Calculated properties

PBEsol on HSE06 geometries gives a substitutional Sc impurity (Sc_Si) in diamond cubic Si (charge 0, spin 1/2, about Cs symmetry, nucleus: Si with 4 Si at 2.32 to 2.36 Å, 2.32 Å from the atom with the most spin) (remark: sensitive to the k-mesh; rough, as it's sensitive to the k-mesh; the isotropic part lacks core polarization) a ²⁹Si Fermi contact term of 0.73 MHz and a ²⁹Si dipolar hyperfine coupling T (A∥ = a_iso + 2T) of -2.29 MHz.